DFT results

Rh<sub>4</sub>Pd<sub>5</sub>Si<sub>4</sub> (I4/m, no. 87)
functional: r2SCAN
imaginary part of the interband dielectric function at 0.5 eV: 92
imaginary part of the interband dielectric function at 0.75 eV: 61
imaginary part of the interband dielectric function at 1 eV: 38
imaginary part of the interband dielectric function at 1.25 eV: 29
imaginary part of the interband dielectric function at 1.5 eV: 24
imaginary part of the interband dielectric function at 2 eV: 19

ordered In<sub>0.875</sub>Al<sub>0.125</sub>P (F-43m, no. 216)
functional: r2SCAN + SOC
E<sub>g</sub> (r2SCAN+SOC): 1.35 eV

NbNi<sub>6</sub>Zn (P4/mmm, no. 123)
functional: r2SCAN
Nb magnetic moment: -0.05 μB

double perovskite Sr<sub>2</sub>CuOsO<sub>6</sub>
functional: r2SCAN+U
minimum Os–O interatomic distance: 1.91 angstrom
minimum Cu–O interatomic distance: 1.97 angstrom
minimum Sr–O interatomic distance: 2.60 angstrom